DFT results

PBE+D3(BJ) predicts that a sheet of Bi2Sb4Se6Te3 (biaxial strain ε∥ = -2.4%) has a harmonic mean of the directional hole effective masses of 1.085 m_e.